Calculated properties

Crystal & System & Theory & Remark & Result \\
\hline
aqueous-phase [Mo(C$_{2}$H$_{4}$NO$_{2}$)(OH)$_{3}$(H$_{2}$O)] & octahedral, triplet, ligand bound by 1 amine N and 1 carboxyl O; ligand, in any protonation state: glycinate & ωB97M-V/SMD//B3LYP-D4 with 12 explicit outer waters & - & total charge on the outer waters from IAO population analysis 0.03 e \\
gas-phase abstraction Co(Me-amd)2 + CH3 → Co(CH3NC(CH2)NCH3)(Me-amd) + CH4 & Me-amd: N,N'-dimethylacetamidinate & ωB97M-V//ωB97X-D3(BJ) & - & Eckart κ(T) for the highest transition state at T = 100 °C 9.9; Eckart κ(T) for the highest transition state at T = 200 °C 3.8; Eckart κ(T) for the highest transition state at T = 300 °C 2.4; Eckart κ(T) for the highest transition state at T = 400 °C 1.9 \\
polar orthorhombic (Pca21) Hf0.5Zr0.5O2 with Y on 6.25% of the cation sites and H on 3.12% of the anion sites & stress-free, one quasi-random Hf15Zr15Y2O62H2 cell & r2SCAN+rVV10 & - & average clamped static dielectric constant 22.7; κ along the long axis a (static, fixed strain) 19.6; static dielectric constant along b at fixed strain 23.9; ε$_{33}$^S (static, polar axis c) 24.5 \\
bare GeO$_{2}$ rutile (110) & etch step SF4(g) → F (on 1 Ge) + SF3 (on 1 O) (SF4 breaking its S-F bond), 1.07 nm² cell & r2SCAN+rVV10 & not checked against measurements; sensitive to the slab's thickness & product energy relative to the separated reactants -1.80 eV \\